DFT results

trigonal Ta2N (P-31m), single additional Cr atom, having taken the site of one N, which it pushed off
functional: DFT-r2SCAN
Cr Bader charge: -0.74 e
Cr magnetic moment: 0 μB
V_rel: 16.0 Å3
shortest Cr-N interatomic distance: 2.12 Å
shortest Cr-Ta interatomic distance: 2.35 Å

hexagonal MoC (P-6m2), Cr diffusion by exchange with a vacancy, on Mo's site, paired with a vacancy of Mo
functional: DFT-r2SCAN
chromium Bader net charge in the minimum-energy state: 1.19 e
Cr magnetic moment in the lowest-energy configuration: 0 μB
ΔV_rel (ground state): -5.9 Å3
shortest Cr-C distance in the lowest-energy state: 2.04 Å